Simulation summary

TiN metal gate on 2.75 nm of HfO2 over 0.4 nm of SiO2 with 2 aluminum atom(s) in the capping plane and with 3 oxygen-plane and 4 contact-plane sites vacant by PBEsol interface line-up with HSE06 oxide band edges → metal gate EWF 5.12 eV
ZrN electrode on 1.8-nm-thick HfO2 and 0.7-nm-thick SiO2 with 1 zirconium atom(s) in the capping plane, 3 oxygen-plane and 4 contact-plane sites unoccupied, and 1 carbon atom(s) in the second plane by PBEsol interface line-up with HSE06 oxide band edges → metal gate EWF 4.31 eV